At the r²SCAN level, Ag3Au4Al2 (space group C2/m) shows an unscreened Drude plasma energy of 6.38 eV, an unscreened plasma energy (minimum over polarisation directions) of 5.70 eV, a plasmonic FOM (−Re ε/Im ε) at 633 nm of 1.3, a percentage of solar radiation absorbed by an opaque slab of 24 %, a fraction of daylight transmitted by a 10-nm-thick film of 31 % and a hyperbolic window width of 0.00 eV.
At the r²SCAN level, Cu$_{4}$RhMg (space group No. 216) shows an unscreened Drude plasma energy of 4.55 eV, an energy of the lowest plasmon mode of 7.19 eV, a plasmonic FOM (−Re ε/Im ε) at 633 nm of 0.34, a percentage of solar radiation absorbed by an opaque slab of 33 %, a fraction of daylight transmitted by a 10-nm-thick film of 17 % and an interband ε$_{2}$ averaged over 800–2500 nm of 45.
At the r²SCAN level, PtMn$_{2}$Hf$_{3}$ (space group No. 123) shows an unscreened Drude plasma energy of 3.54 eV, an unscreened plasma energy (minimum over polarisation directions) of 3.35 eV, an energy of the lowest plasmon mode of 15.82 eV, a percentage of solar radiation absorbed by an opaque slab of 44 %, a fraction of daylight transmitted by a 10-nm-thick film of 20 % and a hyperbolic window width of 0.00 eV.
At the r2SCAN+rVV10 level, AlLa$_{6}$Se$_{5}$ (space group No. 12) shows an unscreened Drude plasma energy of 3.38 eV, an unscreened plasma energy (minimum over polarisation directions) of 3.24 eV, an energy of the lowest plasmon mode of 11.37 eV, a percentage of solar radiation absorbed by an opaque slab of 58 %, a fraction of daylight transmitted by a 10-nm-thick film of 55 % and a hyperbolic window width of 0.00 eV.
At the r²SCAN level, PtRhRuV (space group No. 47) shows an unscreened Drude plasma energy of 5.49 eV, an unscreened plasma energy (minimum over polarisation directions) of 5.05 eV, an energy of the lowest plasmon mode of 12.11 eV, a plasmonic FOM (−Re ε/Im ε) at 633 nm of 0.09, a percentage of solar radiation absorbed by an opaque slab of 28 % and a fraction of daylight transmitted by a 10-nm-thick film of 6 %.
According to r²SCAN, Hf$_{4}$ZnN$_{3}$ (space group No. 194) has an unscreened Drude plasma energy of 3.27 eV, an unscreened plasma energy (minimum over polarisation directions) of 2.97 eV, an energy of the lowest plasmon mode of 15.44 eV, a plasmonic FOM (−Re ε/Im ε) at 633 nm of 0.31, a percentage of solar radiation absorbed by an opaque slab of 37 % and a fraction of daylight transmitted by a 10-nm-thick film of 25 %.
According to r2SCAN+rVV10, PdSr$_{3}$As$_{4}$ (space group No. 71) has an unscreened Drude plasma energy of 1.68 eV, an unscreened plasma energy (minimum over polarisation directions) of 1.00 eV, an energy of the lowest plasmon mode of 12.92 eV, a percentage of solar radiation absorbed by an opaque slab of 67 %, a fraction of daylight transmitted by a 10-nm-thick film of 46 % and a hyperbolic window width of 0.03 eV.
According to r²SCAN, CuRh$_{4}$Nb$_{5}$ (space group No. 123) has an unscreened Drude plasma energy of 6.05 eV, an unscreened plasma energy (minimum over polarisation directions) of 4.89 eV, an energy of the lowest plasmon mode of 10.26 eV, a plasmonic FOM (−Re ε/Im ε) at 633 nm of 0.03, a percentage of solar radiation absorbed by an opaque slab of 33 % and a fraction of daylight transmitted by a 10-nm-thick film of 14 %.
At the r²SCAN level, Y2Sc2CBi2 (space group I4/mmm) shows an unscreened Drude plasma energy of 2.69 eV, an unscreened plasma energy (minimum over polarisation directions) of 2.53 eV, an energy of the lowest plasmon mode of 15.04 eV, a percentage of solar radiation absorbed by an opaque slab of 58 %, a fraction of daylight transmitted by a 10-nm-thick film of 42 % and a hyperbolic window width of 0.00 eV.
According to r²SCAN, Pd$_{2}$BaGeSb (space group No. 129) has an unscreened Drude plasma energy of 4.60 eV, an unscreened plasma energy (minimum over polarisation directions) of 3.30 eV, an energy of the lowest plasmon mode of 12.06 eV, a plasmonic FOM (−Re ε/Im ε) at 633 nm of 0.86, a percentage of solar radiation absorbed by an opaque slab of 39 % and a fraction of daylight transmitted by a 10-nm-thick film of 55 %.
At the r²SCAN level, Nb6Mo5Ga (space group Immm) shows an unscreened Drude plasma energy of 4.47 eV, an unscreened plasma energy (minimum over polarisation directions) of 4.18 eV, an energy of the lowest plasmon mode of 11.48 eV, a plasmonic FOM (−Re ε/Im ε) at 633 nm of 0.10, a percentage of solar radiation absorbed by an opaque slab of 35 % and a fraction of daylight transmitted by a 10-nm-thick film of 15 %.
According to r²SCAN, YPtAl3 (space group P21/m) has an unscreened Drude plasma energy of 4.51 eV, an unscreened plasma energy (minimum over polarisation directions) of 3.13 eV, an energy of the lowest plasmon mode of 15.78 eV, a plasmonic FOM (−Re ε/Im ε) at 633 nm of 0.05, a percentage of solar radiation absorbed by an opaque slab of 41 % and a fraction of daylight transmitted by a 10-nm-thick film of 23 %.
According to r²SCAN, In$_{2}$AuPtSr (space group No. 129) has an unscreened Drude plasma energy of 4.79 eV, an unscreened plasma energy (minimum over polarisation directions) of 3.91 eV, an energy of the lowest plasmon mode of 10.61 eV, a plasmonic FOM (−Re ε/Im ε) at 633 nm of 0.75, a percentage of solar radiation absorbed by an opaque slab of 30 % and a fraction of daylight transmitted by a 10-nm-thick film of 31 %.
At the r²SCAN level, La3Cu2Zn2Si4 (space group Immm) shows an unscreened Drude plasma energy of 2.84 eV, an unscreened plasma energy (minimum over polarisation directions) of 2.31 eV, an energy of the lowest plasmon mode of 13.88 eV, a percentage of solar radiation absorbed by an opaque slab of 49 %, a fraction of daylight transmitted by a 10-nm-thick film of 22 % and a hyperbolic window width of 0.00 eV.
At the r²SCAN level, SnInPd$_{2}$Sr (space group No. 129) shows an unscreened Drude plasma energy of 5.04 eV, an unscreened plasma energy (minimum over polarisation directions) of 4.40 eV, an energy of the lowest plasmon mode of 11.08 eV, a plasmonic FOM (−Re ε/Im ε) at 633 nm of 1.3, a percentage of solar radiation absorbed by an opaque slab of 30 % and a fraction of daylight transmitted by a 10-nm-thick film of 47 %.
According to r²SCAN, TiNiPtGa (space group I-4m2) has an unscreened Drude plasma energy of 1.84 eV, an unscreened plasma energy (minimum over polarisation directions) of 1.48 eV, an energy of the lowest plasmon mode of 14.77 eV, a percentage of solar radiation absorbed by an opaque slab of 44 %, a fraction of daylight transmitted by a 10-nm-thick film of 17 % and a hyperbolic window width of 0.00 eV.